At the Boltzmann transport at a constant relaxation time (r2SCAN's bands fitted to HSE06's, with spin-orbit coupling) level, Ca3NbON3 (R3m) (temperature: 600, bands: hse06, doping: 21) shows a Seebeck coefficient with 10²¹ electrons per cm³ at 600 K from the bands alone of -140 μV/K, a conductivity mass with 10²¹ electrons per cm³ at 600 K of 0.98 mₑ, a complexity factor with 10²¹ electrons per cm³ at 600 K of 4.8, a peak power factor with electrons at 600 K for 10 fs of 56.6 μW/(cm K²), a peak power factor with electrons at 600 K for 10 fs along the best axis of 65.1 μW/(cm K²) and a ratio of the best axis's peak power factor with electrons at 600 K to the worst axis's at that doping of 1.6.